DFT results

Formula	Case	Functional	Remark	Migration energy E<sub>m</sub> for 3D transport [eV]
germanium dioxide (GeO<sub>2</sub>)	H<sub>i</sub> diffusion, α-quartz, 1+ charge state	RPA+ on HSE06's orbitals	this method missed its lab check	0.38